Simulation summary

| compound | case | functional | remark | Arrhenius activation energy of the gaseous product's desorption step, 250 °C [eV] | log10 of the attempt frequency for desorption of the volatile product in s⁻¹ at 250 °C | log10 of the desorption rate constant of the gaseous product in s⁻¹ at 250 °C |
|---|---|---|---|---|---|---|
| amorphous SiO2 with a methylated surface, used as a model of SiOCH, having 2.8 Si-CH3 and 1.4 OH per square nanometer | reaction O-H* + SiMe3(OMe) → O-SiMe3* + MeOH (SiMe3(OMe) = methoxytrimethylsilane), 1.45 nm² periodic slab, gas held at 10 Pa | transition-state theory on r2SCAN+rVV10 | not checked against measurements; one patch of a glass that a learned potential made; the slab may have a lower form | 0.35 | 15.9 | 12.6 |